low-density a-InGaZnO4 model with ρ = 4.75 g·cm⁻³, Ga atom (with a share of the trapped electrons; neighbours O at 1.85, 1.88 and 1.89 Å; nearest metal Zn at 2.45 Å; 4.6 Å from the defect) at interstitial H (charge -1; as a hydroxyl; nearest metals Zn at 2.6 Å, Zn at 2.7 Å, In at 3.0 Å, Ga at 3.5 Å and In at 3.8 Å) / HSE06 ΔSCF on r2SCAN geometries (remark: not checked against measurements; a learned potential made the glass; the structure isn't a minimum in HSE06; metals trap two of the electrons, and in HSE06 such forms are almost never as stable as charge +1; includes a lasting rearrangement of the glass; without the cell's charged background, about 0.2 eV higher per unit of positive charge) / ΔBE(Ga 2p) relative to the Ga mean in the defect-free film -0.96 eV
amorphous Ga-Zn oxide (Ga:Zn = 2:1), Ga atom (with a share of the trapped electrons; neighbours O at 1.87, 1.89 and 1.94 Å; nearest metal Ga at 2.43 Å; 1.31 Å from the defect) at an O vacancy (charge 0; the missing O was bonded to 3 Ga; nearest metals Ga at 1.3 Å, Ga at 1.8 Å, Ga at 2.9 Å, Zn at 3.4 Å and Ga at 3.5 Å) / LAK ΔSCF on r2SCAN geometries (remark: not checked against measurements; a learned potential made the glass; includes a lasting rearrangement of the glass) / ΔBE(Ga 2p) relative to the Ga mean in the defect-free film -0.60 eV
amorphous In-Ga mixed oxide with a molar In-to-Ga ratio of 1:5, Ga atom (with a share of the trapped electrons; neighbours O at 1.93, 1.98 and 1.98 Å; nearest metal In at 2.66 Å; 1.83 Å from the defect) at an O vacancy (charge 0; the missing O was bonded to 1 In and 2 Ga; nearest metals In at 1.8 Å, Ga at 1.8 Å, Ga at 3.0 Å, Ga at 3.1 Å and Ga at 3.5 Å) / HSE06 ΔSCF on r2SCAN geometries (remark: not checked against measurements; a learned potential made the glass) / ΔBE(Ga 2p) relative to the Ga mean in the defect-free film -0.04 eV